Simulation summary

ordered ZnSn₀.₅Ge₀.₅O₃ (No. 146), +1.5% isotropic strain within the (0001) plane | PBE | volume 11 Å³ per atom
TiSi₂C₃ (No. 156), -2.25% isotropic strain within the (0001) plane | PBEsol | volume 11 Å³ per atom